| Compound | Symmetry | Theory | Remark | Heat of formation [eV per atom] |
|---|---|---|---|---|
| Li₃Ag₃Sn₂ | #47 | GGA-PBE | - | -0.23 |
| Cu3Au-type MnPt₃ | - | PW91 | doubtful: it includes the strain energy of another functional's geometry | -0.38 |